Calculated properties

DFT (r2SCAN) run on La2Rh3As (R-3m) finished: (ρλ)_max (worst transport axis) = 19.3 ×10⁻¹⁶ Ω m²
DFT (r2SCAN) run on MgAu5Zn (P4/mmm) finished: (ρλ)_max (worst transport axis) = 11.7 ×10⁻¹⁶ Ω m²
DFT (r2SCAN) run on YPd6Au6 (Immm) finished: (ρλ)_max (worst transport axis) = 17.1 ×10⁻¹⁶ Ω m²
DFT (r2SCAN) run on Nb1 Pd2 Pt1 (I4/mmm) finished: (ρλ)_max (worst transport axis) = 19.0 ×10⁻¹⁶ Ω m²